First-principles data

| formula | symmetry | functional | computed energy band gap [eV] |
|---|---|---|---|
| KRbMnF5 | Pmmm | PBEsol | 0.00 |
| Zr4NiIrGe2Si2 | Cm | HSE06 | 0.00 |
| Ga2Al4P3Sb3 | Pmm2 | LDA | 0.39 |
| PbHg4SeTe4 | Imm2 | r2SCAN-L | 0.60 |